Computed values

According to r2SCAN, the asymmetric 45.0° grain boundary (4 -4 1)/(-1 -14 10) (Σ99) in fcc Rh (remark: not checked against measurements) has a grain-boundary energy γGB of 1.66 J/m2.

At the r2SCAN level, an O atom (bonded to 3 Zn at 1.86 to 1.92 Å) (the lower in coupling of 2 such) in amorphous 1:3:6 indium-gallium-zinc oxide (defect-free, quenched sample 1) (remark: such values missed their lab check; a learned potential made the glass) shows an oxygen-17 quadrupolar coupling C_Q of 3.58 MHz and a η (EFG) of 0.23.

At the r²SCAN+rVV10 level, the reaction Si-H* + Si2H6 → Si-SiH2(SiH3)* + H2 on H-passivated Si(110) with a single H bonded to every outermost Si atom (1.25 nm² cell) shows a H-H separation at the saddle point (bond formed in the reaction) of 1.12 Å, a Si-Si separation at the saddle point (bond formed in the reaction) of 2.73 Å, a shorter of the two scissile silicon–hydrogen bond distances at the transition state of 1.70 Å, a silicon–hydrogen distance in the transition state for the longer of the two such bonds broken in the reaction of 1.90 Å and a minimum possible magnitude of the transition state's imaginary frequency of 1442 1/cm.

At the r2SCAN level, a Zn atom (neighbours O at 1.89, 2.08, 2.10 and 2.13 Å; nearest metal Zn at 3.02 Å; 4.87 Å from the defect) at an O vacancy (charge +1; the missing O was bonded to 2 In and 1 Zn; nearest metals In at 2.0 Å, In at 2.5 Å, Zn at 2.7 Å, Ga at 3.3 Å and In at 3.6 Å) in low-density a-InGaZnO4 (ρ = 4.75 g/cm³) (remark: not checked against measurements; a learned potential made the glass; the isotropic part lacks core polarization; this form is never the stable one in HSE06) shows an isotropic value of the ⁶⁷Zn hyperfine A tensor of 12.2 MHz, a smallest-magnitude principal component of the zinc-67 hyperfine interaction of 11.6 MHz, an intermediate-magnitude principal component of the zinc-67 hyperfine interaction of 11.8 MHz and a ⁶⁷Zn hyperfine tensor eigenvalue of greatest magnitude of 13.3 MHz.

At the RPBE on r²SCAN+rVV10 geometries level, one Ag atom on free-standing monolayer 1H-MoS2 with two neighbouring empty S columns (remark: not checked against measurements) shows an energy barrier for passing through the monolayer from the landing site of 3.34 eV.

At the DD-r²SCAN level, the carbon–titanium complex (C_O–Ti_Hf) in ferroelectric orthorhombic HfO2 (in its lowest form at each charge) (remark: the pair may not be bound; not checked against measurements) shows a ΔV_rel (q = -3, EF = EV) of 11.1 Å^3 and a relaxation volume (charge state -3, electron reservoir at the CBM) of 5.7 Å^3.

At the r²SCAN+rVV10 level, P42/nmc tetragonal HfO2, Sm on 6.25% of cation sites, compensating O vacancies on 1.56% of O sites (stress-free, one quasi-random Hf30Sm2O63 cell) (remark: this method missed its lab check; the tetragonal cell is distorted, and is tetragonal only on average) shows a mean static relative permittivity at constant strain of 34.8, a smallest principal component of the clamped static dielectric tensor of 24.7, a middle principal static relative permittivity at fixed strain of 35.4 and a largest principal low-frequency dielectric constant, clamped (fixed strain) of 44.3.

According to rev-vdW-DF2, the Pt_W defect 1.2 Å beneath the Si-terminated surface of tetragonal WSi2(112) (remark: this method missed its lab check on pure metals) has a substitutional formation energy E_form (Pt supplied by solid platinum, W removed to solid tungsten) of -0.09 eV and an energy change on moving the impurity to this site from an equivalent site 5.1 Å below the surface of -1.05 eV.

According to r²SCAN+rVV10, La-doped, O-deficient Pca2_1 Hf0.5Zr0.5O2 with La on 6.25% of cation sites and O vacancies on 1.56% (charge-compensating) plus 3.12% (uncompensated) of the O sites (stress-free, one quasi-random Hf15Zr15La2O61 cell) (remark: not checked against measurements) has a unit-cell parameter a of 5.275 Å, a b-axis length of 5.060 Å and a unit-cell dimension along the c axis of 5.091 Å.

According to r²SCAN molecular dynamics, one impact of a neutral 6.8 eV Xe atom on adsorbate-free Pt(111) (incident at 30° from the normal, on a line that passes 0.68 Å from Pt at the top and 1.95 Å from Pt at the top, slab at 0 K) (remark: not checked against measurements; one trajectory, not a mean) has a final number of broken substrate bonds of 0.00.

At the RPBE ΔSCF on r²SCAN+rVV10 geometries level, a C atom (in C2H5Ga; bonded to 3 H and C) of reacted GaEt3 (split into C2H5Ga (on Ni) and 2 × C2H5 (on Si)) on clean NiSi(010) (Pnma setting, b the shortest axis) (coverage 0.89 per nm²) (remark: its lab check passed, but had no case like this; the thin slab distorts; the surface is metastable, as it has a lower form; other products may be lower) shows a C 1s binding energy (referenced to the Fermi level, calibrated to one measured line) of 285.04 eV.

According to rev-vdW-DF2, CH3CH2C on the Al-terminated (001) surface of θ-phase CuAl2 has a Bader charge on the adsorbate (net) of -1.98 e, a ΔΦ_ads at an area of 1.46 nm² per adsorbate of -0.05 eV and an upper end of the adsorbate's harmonic vibrational spectrum of 2992 1/cm.

According to harmonic transition-state theory on r²SCAN+rVV10//rev-vdW-DF2, CH3C(CH2)OH(ads) → CH3C(CH)OH(ads) + H(ads) on the Mo(110) surface (remark: the same calculation in rev-vdW-DF2 missed its lab check on barriers) has a log10 kf(200 °C) in s⁻¹ of 9.9, a log10 kf(300 °C) in s⁻¹ of 10.6, a log10 kf(400 °C) in s⁻¹ of 11.0, a base-10 logarithm of the per-site reverse rate constant in s⁻¹ at 300 °C and unit coverages of 4.1 and a log10 of the reaction probability per incident gas molecule at 300 °C of 0.0.

At the DLPNO-CCSD(T)/CBS//B3LYP-D4 plus ωB97M-V/SMD solvation with no outer waters and a literature proton hydration energy level, the reaction [GeCl(OH)4]⁻ + Cl⁻ + H⁺ ⇌ [GeCl2(OH)3]⁻ + H2O in aqueous solution (remark: not checked against measurements, and ωB97M-V/SMD's mean absolute error on binding constants is 8.1 log units) shows a log K value for the reaction at 25 °C of 8.6.

According to optB88-vdW//rev-vdW-DF2, MoOI* → MoI* + O* on the Si-terminated tetragonal MoSi2(112) surface (remark: the same calculation in rev-vdW-DF2 missed its lab check) has an activation barrier relative to the adsorbed reactant of 0.96 eV.

At the harmonic transition-state theory on r²SCAN+rVV10//rev-vdW-DF2 level, the reaction Co(acac)3* + H* → Co(acac)2* + Hacac* on Al/Co-terminated CoAl(110) (Hacac: acetylacetone (enol), acac: acetylacetonate) (remark: the same calculation in rev-vdW-DF2 missed its lab check on barriers; the energy of spin polarization is rev-vdW-DF2's; may be too high, as its change with spin is borrowed; DFT didn't follow the whole path; the slab's lower magnetic state isn't used) shows a base-10 logarithm of the per-site reverse rate constant in s⁻¹ at 300 °C and unit coverages of -4.3.